First-principles data

* FeMnCo2Ni8 in P-31m: r2SCAN+rVV10 cell volume per atom 10.8 Å3/atom